Calculations on Hacac adsorbed on Al/Sc-terminated Al3Sc(111) (Hacac: acetylacetone (enol)) with RPBE//rev-vdW-DF2 (remark: the same calculation in rev-vdW-DF2 missed its lab check) yield an adsorption energy (negative if bound) of -0.17 eV and a formation energy (against CH4(g), H2O(g) and H2(g)) of 5.94 eV. Calculations on Hf$_{0.5}$Zr$_{0.5}$O$_{2}$ in the polar orthorhombic Pca2_1 phase (single-domain (011) epitaxial film at -1% in-plane biaxial strain, single Hf$_{16}$Zr$_{16}$O$_{64}$ SQS, 1 ∥ long axis, 3 ∥ polarization defined relative to the fluorite phase) with r²SCAN+rVV10 (remark: not checked against measurements) yield an elastic constant C44 of 94 GPa, an elastic constant C55 of 101 GPa and an elastic constant C66 of 141 GPa. With optB86b-vdW on r²SCAN geometries, we obtain for migration of the manganese interstitial in dimolybdenum nitride (Mo$_{2}$N) (No. 141) a magnetic moment of Mn (at the transition state) of 0.0 μB. With optB88-vdW//rev-vdW-DF2, we obtain for an adlayer of atomic I on Co/Si-terminated CoSi(100) (1.17 nm² cell) (remark: not checked against measurements) a mean formation energy per adsorbate (6.0 per nm², against I2(g)) of -1.43 eV, a mean formation energy per adsorbate (6.8 per nm², against I2(g)) of -1.28 eV and a mean formation energy per adsorbate (8.5 per nm², against I2(g)) of -1.04 eV. With DD-PBE0 on HSE06 geometries, we obtain for N$_{\mathrm{O}}$-N$_{\mathrm{O}}$ in α-aluminum(III) oxide (charge +1, spin 1/2, about C1 symmetry, nucleus: Al with 4 O at 1.76 to 2.22 Å and 2 N at 1.86 to 2.05 Å, 2.05 Å from the atom with the most spin) a net spin on the atom (in its Voronoi cell) of 0.022 electrons. With ωB97M-V without VV10//ωB97X-D3(BJ), we obtain for gaseous IrHF2 (name: difluorohydridoiridium) (remark: not checked against measurements) a mean static electronic polarizability of 5.62 Å³. With optB88-vdW//rev-vdW-DF2, we obtain for surface decomposition of CHNH$_{2}$* to CNH$_{2}$* + H* on the Al termination of RuAl(100) (remark: the same calculation in rev-vdW-DF2 missed its lab check) an activation barrier from the adsorbed reactant of 1.06 eV. Calculations on tetrakis(dimethylamido)hafnium adsorbed on a full inhibitor layer of butylphosphonic acid (bound by BuPO3H2 + OH* → PC4H10O3* + H2O; 5.6 per nm²) on Cu$_{2}$O(100) with 5.6 bridging OH/nm² (model of native copper oxide) (in-plane cell area 1.43 nm²) with rev-vdW-DF2//r²SCAN+rVV10 (remark: not checked against measurements) yield a molecular adsorption energy (negative if bound) of -0.49 eV. Calculations on an unsupported 3-cation-layer Hf$_{0.5}$Zr$_{0.5}$O$_{2}$ (201) slab cleaved from the antipolar Pbca phase (Miller indices referred to a 10.0 × 5.2 × 5.1 Å cell, alternating Hf and Zr planes, clean surface) with r²SCAN+rVV10 (remark: not checked against measurements; the film left that phase as it relaxed, and what it became depends on the search; the k-mesh can miss a band edge) yield an ionisation energy (face with the higher vacuum level) of 6.89 eV, an ionisation energy (face with the lower vacuum level) of 6.85 eV, an electron affinity (face with the higher vacuum level) of 2.63 eV, an electron affinity (face with the lower vacuum level) of 2.59 eV and a computed band gap (counting any surface states) of 4.26 eV. Calculations on the gas-phase oxidative addition of H$_{2}$ to IrCl(CO)$_{2}$ to form IrH$_{2}$Cl(CO)$_{2}$ with transition-state theory with Eckart tunneling on ωB97M-V//ωB97X-D3(BJ) (remark: this method missed its lab check on rates; overstated, as the saddle lies below the reactants; may be far slower at low pressure) yield a log10 of the reaction probability per collision (100 °C, high-pressure limit) of 0.0, a log10 of the reaction probability per collision (200 °C, high-pressure limit) of -0.2, a log10 of the reaction probability per collision (300 °C, high-pressure limit) of -0.5 and a log10 of the reaction probability per collision (400 °C, high-pressure limit) of -0.8. With HSE06 + transition-state theory with a kT/h prefactor, we obtain for a threefold-coordinated In atom (two As neighbors, one O neighbor, one dangling bond) near the HfO$_{2}$/In-terminated InAs(001) interface (0.3 Å into the InAs from interface 1, the upper cation-terminated (001) face of InAs against HfO2, total charge 0, reaction: In• + H2 → In-H + H) (remark: one path at one site in one model; the released atom ends up bonded, not free; not checked against measurements) a log10 of the zero-point-corrected forward rate per second (at 125 °C) of -3.6, a log10 of the zero-point-corrected forward rate per second (at 400 °C) of 3.4, a log10 of the zero-point-corrected reverse rate per second (at 125 °C) of 10.6 and a log10 of the zero-point-corrected reverse rate per second (at 400 °C) of 11.8. Calculations on gaseous CoCp⁻ (quartet, anion of: (cyclopentadienyl)cobalt) with ωB97X-D3(BJ) (remark: a structure keeps a stray imaginary mode) yield a shortest Co-C distance (center to ligand) of 2.199 Å and a longest Co-C distance (center to ligand) of 2.205 Å.